## Fe2O3 (Cmc21)
r²SCAN+U results
theoretical Eg: 3.1 eV
experiment: Fe2O3 (hematite, R-3c): band gap 2.2 eV (direct)

## K2 P4 Sn1 Zn3 (Cm, No. 8)
HSE06 results
theoretical Eg: 0.8 eV

## O6 Sn1 Ti1 W1 (Pna21, No. 33)
r²SCANh results
theoretical Eg: 2.7 eV

## Ca2 Ge1 Sn1 Te4 (Cm, No. 8)
evGW0 results
theoretical Eg: 1.0 eV